Calculated properties

Compound; Space group; Case; Theory; d_min(Sc–C), q = +1 [angstrom]; off-centre displacement of the Sc atom at charge +1 [angstrom]
3C-SiC; F-43m; Sc on C's site; HSE; 2.13; 1.34